DFT results

Compound & Case & Functional & Remark & Result \\
\hline
reaction of H$_3$PO$_4$ with SiF(OH)$_2$(CH$_2$SiH$_3$) in aqueous solution to form SiH$_3$(CH$_3$) and SiF(OH)$_2$(OP(O)(OH)$_2$) & un-ionized molecules at 1 M in pure water, without explicit solvation & ωB97M-V/SMD//B3LYP-D4 & checked against only a few measurements & ΔG$_{rxn}$ at 25 °C -77.2 kJ/mol; reaction electronic energy -81.6 kJ/mol \\
reaction HCl + Hf(OH)(OSiH$_3$)$_3$ → SiH$_3$(OH) + HfCl(OH)(OSiH$_3$)$_2$ in aqueous solution & un-ionized molecules at 1 M in pure water, without explicit solvation & r²SCAN-D4/SMD//B3LYP-D4 & checked against only a few measurements & ΔG$_{rxn}$ at 25 °C -21.2 kJ/mol \\
aqueous reaction H2O + Ge(OH)(OGeOH) → Ge(OH)2 + Ge(OH)2 & un-ionized molecules at 1 M in pure water, without explicit solvation & ωB97M-V/SMD//B3LYP-D4 & checked against only a few measurements & ΔG$_{rxn}$ at 25 °C -6.4 kJ/mol; reaction electronic energy 5.4 kJ/mol \\
reaction HF + Sn(OH)$_3$(OSiF$_3$) → SiF$_4$ + Sn(OH)$_4$ in aqueous solution & un-ionized molecules at 1 M in pure water, without explicit solvation & r²SCAN-D4/SMD//B3LYP-D4 & checked against only a few measurements; the continuum hydrates HF too weakly & ΔG$_{rxn}$ at 25 °C -16.0 kJ/mol \\
aqueous reaction HOCl + H16Si10 (SMILES [SiH2]1[SiH]2[SiH2][SiH]3[SiH2][SiH]1[SiH2][SiH]([SiH2]2)[SiH2]3) → HCl + H16OSi10 (SMILES O[Si]12[SiH2][SiH]3[SiH2][SiH]([SiH2][SiH]([SiH2]3)[SiH2]1)[SiH2]2) & un-ionized molecules at 1 M in pure water, without explicit solvation & LC-ωPBE-D3(BJ)/SMD//B3LYP-D4 & checked against only a few measurements & ΔG$_{rxn}$ at 25 °C -314.2 kJ/mol \\
reaction Si(OH)$_3$(SiH$_2$CH$_3$) + H$_2$O$_2$ → Si(OH)$_3$(OSiH$_2$CH$_3$) + H$_2$O in aqueous solution & un-ionized molecules at 1 M in pure water, without explicit solvation & PBE0-D3(BJ)/SMD//B3LYP-D4 & checked against only a few measurements & ΔG$_{rxn}$ at 25 °C -533.7 kJ/mol \\
reaction HF + Si(OH)$_3$(PH$_2$) → SiF(OH)$_3$ + PH$_3$ in aqueous solution & un-ionized molecules at 1 M in pure water, without explicit solvation & PBE0-D3(BJ)/SMD//B3LYP-D4 & checked against only a few measurements; the continuum hydrates HF too weakly & ΔG$_{rxn}$ at 25 °C -116.1 kJ/mol \\
aqueous reaction C6H16Si4 (SMILES C1[SiH]2C[SiH]3C[SiH]1C[SiH](C2)C3) + H2O → C6H18OSi4 (SMILES C[SiH]1C[SiH]2C[SiH](O)C[SiH](C1)C2) & un-ionized molecules at 1 M in pure water, without explicit solvation & r²SCAN-D4/SMD//B3LYP-D4 & checked against only a few measurements & ΔG$_{rxn}$ at 25 °C -59.1 kJ/mol \\